Simulation summary

Bi as a dilute alloying solute in CuAl2-type FeGe2 was studied in DFT (r2SCAN), where its solution energy of Bi relative to its pure element equals 1.45 eV, its Bi dissolution enthalpy under solute-saturated conditions equals 1.45 eV and its relaxation volume of the Bi solute equals 14.2 Å³.
A dilute Bi solute in Zr3NbC4 (R-3m) was studied in DFT (PBEsol), where its solution energy of Bi relative to its pure element equals 5.48 eV, its Bi dissolution enthalpy under solute-saturated conditions equals 5.48 eV and its relaxation volume of the Bi solute equals 7.5 Å³.
Bi as a dilute alloying solute in Ti5Al2C3 MAX phase was studied in DFT (r2SCAN), where its solution energy of Bi relative to its pure element equals -0.84 eV, its Bi dissolution enthalpy under solute-saturated conditions equals -0.54 eV and its relaxation volume of the Bi solute equals 4.4 Å³.
Bi as a dilute alloying solute in YZr4N6 (#63) was studied in DFT (r2SCAN), where its solution energy of Bi relative to its pure element equals 3.04 eV, its Bi dissolution enthalpy under solute-saturated conditions equals 3.04 eV and its relaxation volume of the Bi solute equals 4.3 Å³.
Within DFT (r2SCAN), Bi as a dilute alloying solute in ordered Zr0.5Ti0.5N (#166) is found to have a solution energy of Bi relative to its pure element of 5.18 eV, a Bi dissolution enthalpy under solute-saturated conditions of 5.18 eV and a relaxation volume of the Bi solute of 8.1 Å³.
Within DFT (r2SCAN), Bi as a dilute alloying solute in B20 CoSi is found to have a solution energy of Bi relative to its pure element of 4.12 eV, a Bi dissolution enthalpy under solute-saturated conditions of 4.12 eV and a relaxation volume of the Bi solute of 14.0 Å³.
Within DFT (r2SCAN), Bi as a dilute alloying solute in hexagonal Co3N is found to have a solution energy of Bi relative to its pure element of 3.93 eV, a Bi dissolution enthalpy under solute-saturated conditions of 3.93 eV and a relaxation volume of the Bi solute of 14.6 Å³.
A dilute Bi solute in Y2CuGe3 (Fmmm) was studied in DFT (r2SCAN), where its solution energy of Bi relative to its pure element equals 1.74 eV, its Bi dissolution enthalpy under solute-saturated conditions equals 1.95 eV and its relaxation volume of the Bi solute equals 10.3 Å³.
Within DFT (r2SCAN), Bi as a dilute alloying solute in A15 Nb3Ge (#223) is found to have a solution energy of Bi relative to its pure element of -0.29 eV, a Bi dissolution enthalpy under solute-saturated conditions of -0.10 eV and a relaxation volume of the Bi solute of 9.2 Å³.
Bi as a dilute alloying solute in Zr3Si2 (#127) was studied in DFT (r2SCAN), where its solution energy of Bi relative to its pure element equals 0.11 eV, its Bi dissolution enthalpy under solute-saturated conditions equals 0.95 eV and its relaxation volume of the Bi solute equals 13.6 Å³.
Bi as a dilute alloying solute in C40 TaSi2 (#181) was studied in DFT (r2SCAN), where its solution energy of Bi relative to its pure element equals 3.30 eV, its Bi dissolution enthalpy under solute-saturated conditions equals 3.30 eV and its relaxation volume of the Bi solute equals 13.3 Å³.
Within DFT (r2SCAN), Bi as a dilute alloying solute in ordered TiGe0.5Si1.5 (#59) is found to have a solution energy of Bi relative to its pure element of 2.57 eV, a Bi dissolution enthalpy under solute-saturated conditions of 2.57 eV and a relaxation volume of the Bi solute of 12.5 Å³.